[PBEsol] ordered BeZn0.5Hg0.5S2 (Pm, #6): ε(0) = 10.6
[HSE06] Zr2RhCo (Cmcm, #63): theoretical electronic band gap = 0.00 eV
[HSE06] CaTi2O4 (Cmcm, #63), Sn substituting for Ti, site fraction 1/12: energy of substitution = 5.69 eV
[rev-vdW-DF2] La2Ir3CuP4 (P-4m2, #115): density of states N(E) averaged over approximately E_F ± 0.4 eV = 0.416 states/eV per atom
[r2SCAN] Y2RuNi (Fm-3m), (110) surface, 9.5 Å film: work function = 3.47 eV
[LDA] Sc2RuBi (P4/mmm), (110) surface, 9.2 Å film (remark: doubtful): density of states N(E) averaged over approximately E_F ± 0.2 eV = 0.817 states/eV per atom
[PET-OMat-S (machine-learned potential)] Co5Pd3 (I4/mmm, #139): isotropic shear modulus μ (Hill approximation) = 81.95 GPa, E_Hill = 210.2 GPa, C11 = 306.8 GPa, C12 = 64.96 GPa, C13 = 121.1 GPa, C33 = 226.1 GPa
[HSE06] Ca8Mg2Rh (C2/m), (001) surface, 6.7 Å film: theoretical electronic band gap = 0.00 eV
[PBEsol] Ti6Al2O(0001) surface (P-3m1, #164), 9.3 Å thick layer: work function = 4.50 eV
[r²SCAN+D3(BJ)] Ag2Se3STa2O14 (Pm): E_mix (ref. AgSe2TaO7 and AgS2TaO7, both Cmcm) = 1.236 meV per atom
[BLYP] PtCu3(0001) surface (P63/mmc, #194), 8.4 Å thick layer: density of states N(E) averaged over approximately E_F ± 0.2 eV = 0.346 states/eV per atom
[WC] Cs2GeAs2 (Ibam, #72), neutral Cs-site vacancy, 30-atom host supercell, chemical potentials taken from the elemental phases (remark: doubtful: it includes the strain energy of another functional's geometry): defect formation enthalpy ΔH_f = 2.36 eV
[r2SCAN] Nb2WCo9 (P4/mmm, #123), neutral W-site vacancy, 48-atom supercell: avg. 1NN radial relaxation around the defect (+ outward, − inward) = -0.044 Å, maximum host-atom displacement = 0.088 Å
[PBEsol] Sn3Te2S2 (C2/m, #12): enthalpy of formation = -0.32 eV per atom
[LDA] Ca5As4P4(010) surface (C2/m, #12), 18.1 Å thick layer: ionization potential (IP) = 3.85 eV
[r2SCAN] PtCoGe (P3m1), (11-20) surface, 4.0 Å film: total magnetic moment per atom = 0.70 μB per atom